Calculated properties

AuS2Sc (R-3m), wavelength: 700, thickness: 2000, diameter: 50, bias: 3, gap: HSE06, bands: semilocal | a photodiode's simulation (drift-diffusion, with HSE06's gap and AMSET on r2SCAN's bands) | QE at 700 nm 0.00 % | bandwidth × quantum efficiency 0.00 GHz
LiAlTiO4 (Imma) | r2SCAN+U+rVV10 | mean atomic volume 9.7 Å^3/atom